Simulation summary

According to transition-state theory on r2SCAN+rVV10, the reaction O-H* + MoO2Cl2 → O-MoO2Cl* + HCl at a full inhibitor layer of (dimethylamino)trimethylsilane (bound by SiMe3(NMe2) + H* → SiC3H9* + C2H7N; 2.8 per nm²), less one molecule per cell, on amorphous SiO2 with 4.1 OH per nm² (1.45 nm² cell, gas at 10 Pa) (remark: not checked against measurements; one patch of a glass that a learned potential made; the slab has a lower form; with estimated vibrations) has a Arrhenius activation energy of the reaction from the adsorbed state (400 °C) of 0.81 eV, a log10 of the prefactor of the reaction from the adsorbed state in s⁻¹ (400 °C) of 13.2, a log10 of the rate constant of the reaction from the adsorbed state in s⁻¹ (400 °C) of 7.2, a log10 of the reverse rate constant in s⁻¹ (400 °C) of 9.5, a Arrhenius activation energy of desorption of the gaseous product (400 °C) of 0.34 eV and a log10 of the prefactor of desorption of the gaseous product in s⁻¹ (400 °C) of 15.0.

According to transition-state theory on r2SCAN+rVV10, the reaction NH2* + AcOH → OAc* + NH3 (AcOH = acetic acid) on amorphous Si₃N₄ film surface with NH₂ and NH site densities of 4.3 and 4.3 nm⁻², respectively (in-plane cell area 1.16 nm², pressure of the gas 10 Pa) (remark: this method missed its lab check on sticking probabilities; an unconfirmed saddle; its edge-sharing tetrahedra may be unusually reactive; one patch of a glass that a learned potential made; the slab has a lower form; with estimated vibrations) has a Arrhenius activation energy of the reaction from the adsorbed state (250 °C) of 0.80 eV, a log10 of the prefactor of the reaction from the adsorbed state in s⁻¹ (250 °C) of 13.3, a log10 of the rate constant of the reaction from the adsorbed state in s⁻¹ (250 °C) of 5.6, a log10 of the reverse rate constant in s⁻¹ (250 °C) of 4.6 and a log10 of the reaction probability per collision (250 °C) of -3.5.